Calculated properties

* tetragonal ScV₄Pt₅ (space group No. 83): PBEsol shear elastic modulus 120 GPa, Young's modulus 308 GPa
* rhombohedral Ca₆La₂NiMn₃Ge₄O₂₄ (space group No. 148): r2SCAN V/N 10.7 Å³/atom
* cubic AcNiO₃ (space group No. 221): r2SCAN exothermicity of the O₂ uptake reaction 0.00 eV per molecule, relative mass taken up as O₂ in the first step 0.0 %
* trigonal ZnMnCrTe₃ (space group No. 156): r2SCAN+rVV10 (remark: the magnetic order is undecided) magnetic moment 0.64 μ_B/atom
* tetragonal FeGa₂Ge (space group No. 136): r2SCAN bulk modulus K 110 GPa
* orthorhombic CrNiSi (space group No. 62): r2SCAN calculated bandgap energy 0.00 eV
* VCo3Zn2 (space group P-3m1): r2SCAN ρ 8.51 g cm⁻³, energy above the convex hull of competing phases 70 meV per atom, E_coh 3.69 eV/atom, electronic DOS g(E_F) 0.43 per eV per atom
* orthorhombic Ti₂BC (space group No. 51): r2SCAN magnetic moment 0.00 μ_B/atom